Calculated properties

r2SCAN+rVV10 predicts that a surface Ge atom (bonded to 2 Si and Ge; level with the surface's top heavy atom; one of 2 alike) of bare Si0.5Ge0.5(100), with buckled dimers (p(2×2)) (remark: one random arrangement of the alloy) has a min. Ge-Si bond distance of 2.45 Å, a maximum Ge–Si bond length of 2.50 Å and a Ge–Ge bond length of 2.52 Å.